cobalt iridium silicide Co2IrSi6 in #71; DFT-LDA; energy of formation: -0.58 eV per atom